compound & theory & dNN(Rh) at the step foot [Å] & QTAIM charge at the foot of the step [e] & absolute Hirshfeld spin moment at the foot of the step [μB] \\
\hline
single Fe adatom at a type-A step edge (square microfacet) of Rh(111) & PBEsol & 2.41 & 0.52 & 3.25 \\